Simulation summary

1. Y2ZrInN (P4/mmm): r2SCAN meta-GGA Im ε_inter at ħω = 0.5 eV 14, Im ε_inter at ħω = 0.75 eV 15, Im ε_inter at ħω = 1 eV 12, Im ε_inter at ħω = 1.25 eV 16, Im ε_inter at ħω = 1.5 eV 19, Im ε_inter at ħω = 2 eV 21
2. TiNbMoMn (F-43m, cubic): r2SCAN meta-GGA Im ε_inter at ħω = 0.5 eV 96, Im ε_inter at ħω = 0.75 eV 68, Im ε_inter at ħω = 1 eV 60, Im ε_inter at ħω = 1.25 eV 44, Im ε_inter at ħω = 1.5 eV 38, Im ε_inter at ħω = 2 eV 29